formula & system & functional & remark & electronic free energy relative to its polar form with 10×10¹³ holes per cm² [meV per 5-atom cell] & electronic free energy relative to its polar form with 3×10¹³ holes per cm² [meV per 5-atom cell] & electronic free energy relative to its polar form with 1×10¹³ holes per cm² [meV per 5-atom cell] & electronic free energy relative to its polar form with no carriers [meV per 5-atom cell] & electronic free energy relative to its polar form with 1×10¹³ electrons per cm² [meV per 5-atom cell] & electronic free energy relative to its polar form with 3×10¹³ electrons per cm² [meV per 5-atom cell] \\
\hline
α-In2Se3-type monolayer of In2Se3 at the transition state of uniform polarization reversal & the polar form is taken with its fourfold metal below and sixfold above, doped by two symmetric gates, carriers at 300 K, atoms held fixed & DFT (PBEsol) & not checked against measurements & 63.13 & 46.93 & 42.75 & 40.78 & 42.00 & 42.72 \\